Computed values

tantalum pentoxide (Pbam), neutral V_O (site 3 of 3), supercell size: 28 atoms, chemical potential limit: O-rich by r2SCAN meta-GGA -> formation enthalpy 6.53 eV
rhombohedral boron carbide, neutral V_B (next to 5 B and 1 C), supercell size: 60 atoms, chemical potential limit: C-rich by SevenNet-l3i5 (machine-learned potential) -> formation enthalpy 2.93 eV
calcite calcium carbonate (R-3c), neutral V_Ca, 40 atoms per supercell, pure elements as reference by MACE-MPA-0 (machine-learned potential) -> formation enthalpy 8.81 eV
Cd3Hg2S3Se2 (R3m), neutral V_Se (next to 4 Cd), 40 atoms per supercell, pure elements as reference by DFT (PBE) -> formation enthalpy 2.64 eV
Nb4CN3 (P-3m1), neutral V_C, 32 atoms per supercell, pure elements as reference by PET-OMat-S (machine-learned potential) -> formation enthalpy 1.03 eV
spinel Sn3N4 (Fd-3m), neutral Sn vacancy (6-fold site), 28-atom cell, N-rich by DFT (PBE) -> formation enthalpy 7.44 eV
ZB indium phosphide, neutral P_In, supercell size: 32 atoms, chemical potential limit: In-rich by PBE+D3(BJ) (remark: doubtful: it includes the strain energy of another functional's geometry) -> formation enthalpy 2.75 eV
BAl3P2As2 (P3m1), neutral O_i, 32 atoms per supercell, pure elements as reference by DFT (PBEsol) -> formation enthalpy -2.74 eV